Simulation summary

BaAg6In6 (C2/m), neutral Ba-on-In antisite (site 1 of 3), 26-atom cell by HSE06 => electronic density of states near the Fermi level (within about 0.4 eV) 0.308 states/eV per atom
HfZrTa2W4C8 (P-1) by r2SCAN => heat of formation -0.42 eV per atom
ZnTi8Sb2 (P-1, triclinic), neutral antisite Zn on the Ti sublattice (site 1 of 4), 33-atom cell, from the pure elements by r2SCAN+SOC (remark: doubtful: it includes the strain energy of another functional's geometry) => ΔEf 0.25 eV
Ga4Cu7Au3 (P-1, triclinic), neutral vacant Ga site (next to 3 Au and 7 Cu), 28-atom cell by HSE06 => electronic density of states near the Fermi level (within about 0.4 eV) 0.247 states/eV per atom